Computed values

AM05 run on β-Si3N4, (0001) surface plane, 5.8-Å-thick slab (remark: doubtful: it includes the strain energy of another functional's geometry) finished: γ_surf = 2.8 J m-2 [experiment: Si3N4 (phase not stated): mean surface energy 1.8 J/m² (clean powder)]
GGA-PBEsol run on MoNi intermetallic [No. 129], (101) surface plane, 10.9-Å-thick slab finished: electron work function = 4.9 eV
CHGNet 0.3.0+D3(BJ) (machine-learned potential) run on rubidium tin fluoride Rb2SnF6 [No. 164], (10-10) surface plane, 16.1-Å-thick slab finished: γ_surf = 0.3 J m-2
r2SCAN meta-GGA run on GaAlBAs3 [No. 156], (11-20) surface plane, 3.8-Å-thick slab finished: calculated bandgap = 1.9 eV